Computed values

[r²SCAN-D4//ωB97X-D3(BJ)] gas-phase ion-pair formation e⁻ + SiH2(SMe) → SiH2⁺ + SMe⁻ + e⁻ (remark: not checked against measurements): E_th (thermochemical, 0 K) = 10.18 eV
[ωB97M-V//ωB97X-D3(BJ)] electron-attachment-induced fragmentation of vapor-phase S(O)H into SH⁻ and neutral O (remark: not checked against measurements): E_th (thermochemical, 0 K) = 1.97 eV
[PBE0-D3(BJ)//ωB97X-D3(BJ)] the gas-phase dissociative electron attachment e⁻ + AlMe(acac) → Al(acac)⁻ + CH3, acac: acetylacetonato (remark: not checked against measurements): E_th (thermochemical, 0 K) = 1.26 eV
[ωB97M-V//ωB97X-D3(BJ)] the gas-phase dissociative electron attachment e⁻ + NbEtF4 → NbEtF3⁻ + F (remark: not checked against measurements; a ground state's spin is unsure): E_th (thermochemical, 0 K) = 4.28 eV
[PBE0-D3(BJ)//ωB97X-D3(BJ)] gas-phase dissociative electron attachment e⁻ + Hacac → CH3C(OH)CHCO⁻ (rearranged) + CH3, parent molecule: acetylacetone (enol) (remark: not checked against measurements): E_th (thermochemical, 0 K) = 1.02 eV
[ωB97M-V//ωB97X-D3(BJ)] gas-phase dissociative electron attachment e⁻ + Hf(NH2)(NMe2)2 → Hf(NMe2)2⁻ + NH2 (remark: not checked against measurements): E_th (thermochemical, 0 K) = 4.30 eV
[ωB97M-V//ωB97X-D3(BJ)] gas-phase dissociative ionization e⁻ + Co(CO)2(NO)(CNMe) → Co(CO)2(CNMe) + NO⁺ + 2 e⁻, CNMe: methyl isocyanide (remark: not checked against measurements; spin-contaminated): E_th (thermochemical, 0 K) = 10.99 eV
[r²SCAN-D4//ωB97X-D3(BJ)] gas-phase ion-pair formation e⁻ + Ti(NMe2)(OH) → Ti(OH)⁺ + NMe2⁻ + e⁻ (remark: not checked against measurements; an electronic state is unsure): E_th (thermochemical, 0 K) = 9.56 eV
[CCSD(T)//ωB97X-D3(BJ)] electron-attachment-induced fragmentation of vapor-phase SiHClI2 into SiClI2⁻ and neutral H (remark: not checked against measurements): E_th (thermochemical, 0 K) = 0.49 eV
[r²SCAN-D4//ωB97X-D3(BJ)] GeCl3⁺ + NCO⁻ channel in the electron-impact ion-pair dissociation of gas-phase GeCl3(NCO) (remark: not checked against measurements): E_th (thermochemical, 0 K) = 8.93 eV
[r²SCAN-D4//ωB97X-D3(BJ)] dissociation of an isolated GeCl3(OCH2CF3) molecule into GeCl2(OCH2CF3) and Cl⁻ upon capture of a free electron (remark: not checked against measurements): E_th (thermochemical, 0 K) = 0.13 eV
[B2GP-PLYP-D3(BJ)//ωB97X-D3(BJ)] gas-phase dissociative electron attachment e⁻ + Et2S → CH3CH2S + C2H5⁻, parent molecule: diethyl sulfide (remark: not checked against measurements): E_th (thermochemical, 0 K) = 3.28 eV
[PBE0-D3(BJ)//ωB97X-D3(BJ)] gas-phase dissociative electron attachment e⁻ + InCl(NMe3) → In(NMe3) + Cl⁻ (remark: not checked against measurements): E_th (thermochemical, 0 K) = 1.02 eV
[CCSD(T)//ωB97X-D3(BJ)] gas-phase ion-pair formation e⁻ + SiF2(SMe) → SiF2⁺ + SMe⁻ + e⁻ (remark: not checked against measurements): E_th (thermochemical, 0 K) = 10.56 eV
[r²SCAN-D4//ωB97X-D3(BJ)] gas-phase dissociative ionization e⁻ + AlMe(NH2)2 → AlMe(NH2)⁺ + NH2 + 2 e⁻ (remark: not checked against measurements): E_th (thermochemical, 0 K) = 10.88 eV
[PBE0-D3(BJ)//ωB97X-D3(BJ)] the gas-phase ion-pair formation e⁻ + AlH2Me → AlH2⁺ + CH3⁻ + e⁻ (remark: not checked against measurements): E_th (thermochemical, 0 K) = 10.64 eV
[B2GP-PLYP-D3(BJ)//ωB97X-D3(BJ)] electron-attachment-induced fragmentation of vapor-phase CHFCl into CHCl⁻ and neutral F (remark: not checked against measurements): E_th (thermochemical, 0 K) = 3.62 eV
[PBE0-D3(BJ)//ωB97X-D3(BJ)] dissociative electron ionisation of an isolated MoCl2(CO) molecule giving neutral MoCl(CO), Cl⁺ and 2 outgoing electrons (remark: not checked against measurements; a ground state's spin is unsure): E_th (thermochemical, 0 K) = 16.51 eV
[B2GP-PLYP-D3(BJ)//ωB97X-D3(BJ)] gas-phase dissociative ionization e⁻ + Ta(OEt)2 → Ta(OEt) + OEt⁺ (rearranged) + 2 e⁻ (remark: not checked against measurements; a ground state's spin is unsure; spin-contaminated): E_th (thermochemical, 0 K) = 11.93 eV
[PBE0-D3(BJ)//ωB97X-D3(BJ)] electron-attachment-induced fragmentation of vapor-phase CrO2(OH) into CrO(OH)⁻ and neutral O (remark: not checked against measurements): E_th (thermochemical, 0 K) = 3.21 eV
[PBE0-D3(BJ)//ωB97X-D3(BJ)] GaH2⁺ + NH2⁻ channel in the electron-impact ion-pair dissociation of gas-phase GaH2(NH2) (remark: not checked against measurements): E_th (thermochemical, 0 K) = 10.36 eV
[B2GP-PLYP-D3(BJ)//ωB97X-D3(BJ)] gas-phase ion-pair formation e⁻ + ZnEt2(OH2) → ZnEt(OH2)⁺ + C2H5⁻ + e⁻ (remark: not checked against measurements): E_th (thermochemical, 0 K) = 8.59 eV
[B2GP-PLYP-D3(BJ)//ωB97X-D3(BJ)] ZrCl3⁺ + CF3 + 2e⁻ channel in electron ionization of gas-phase Zr(CF3)Cl3 (remark: not checked against measurements): E_th (thermochemical, 0 K) = 10.61 eV
[ωB97M-V//ωB97X-D3(BJ)] gas-phase dissociative electron attachment e⁻ + P(tBu)Cl2 → PCl2⁻ + tBu (remark: not checked against measurements): E_th (thermochemical, 0 K) = 1.16 eV
[r²SCAN-D4//ωB97X-D3(BJ)] gas-phase dissociative electron attachment e⁻ + SiMe(NC4H8) → SiMe + NC4H8⁻, ligand: pyrrolidino (remark: not checked against measurements): E_th (thermochemical, 0 K) = 3.29 eV
[ωB97M-V//ωB97X-D3(BJ)] dissociative electron ionisation of an isolated TaF2(NH2) molecule into TaF(NH2)⁺, atomic fluorine and 2 outgoing electrons (remark: not checked against measurements; a ground state's spin is unsure): E_th (thermochemical, 0 K) = 13.85 eV
[CCSD(T)//ωB97X-D3(BJ)] the gas-phase dissociative electron attachment e⁻ + CrO2Cl(NH2) → CrO2(NH2) + Cl⁻ (remark: not checked against measurements; some of this molecule's thresholds have a large triples correction; spin-contaminated): E_th (thermochemical, 0 K) = -0.12 eV
[PBE0-D3(BJ)//ωB97X-D3(BJ)] the gas-phase dissociative ionization e⁻ + W(OMe)4 → W(OMe)3⁺ + OCH3 + 2 e⁻ (remark: not checked against measurements): E_th (thermochemical, 0 K) = 9.39 eV
[PBE0-D3(BJ)//ωB97X-D3(BJ)] gas-phase ion-pair formation e⁻ + SiH3(OSiMe3) → SiH3⁻ + OSiMe3⁺ (rearranged) + e⁻ (remark: not checked against measurements): E_th (thermochemical, 0 K) = 9.95 eV
[ωB97M-V//ωB97X-D3(BJ)] dissociative electron ionisation of an isolated NH2Cl molecule giving neutral NHCl, H⁺ and 2 outgoing electrons (remark: not checked against measurements): E_th (thermochemical, 0 K) = 17.33 eV
[B2GP-PLYP-D3(BJ)//ωB97X-D3(BJ)] the gas-phase dissociative electron attachment e⁻ + TaHF3 → TaF3⁻ + H (remark: not checked against measurements): E_th (thermochemical, 0 K) = 1.79 eV
[CCSD(T)//ωB97X-D3(BJ)] ZrCl3⁻ formation through loss of neutral NH2 in DEA to gaseous ZrCl3(NH2) (remark: not checked against measurements; a ground state's spin is unsure): E_th (thermochemical, 0 K) = 2.82 eV